First-principles data

compound; space group; system; functional; E_vac − EF [eV]
MoSi2-type Au₂Al(211) slab; -; -; r2SCAN; 4.65
Ni₅B₂(110) slab; C2/c, no. 15; ISPIN = 1; RPBE; 4.49
Nb₃AlC₂(10-10) slab; P6₃/mmc, no. 194; -; r2SCAN; 3.95
Hg8Cd7PtO16; C2/m; (120) surface; r2SCAN; 4.60